When Sc5PS4 in Immm is calculated with r2SCAN, the shear modulus G is 62 GPa and the elastic modulus (E) is 156 GPa. When Cs2Pt3S4 in Fmmm is calculated with r2SCAN, the shear modulus G is 11 GPa and the elastic modulus (E) is 28 GPa.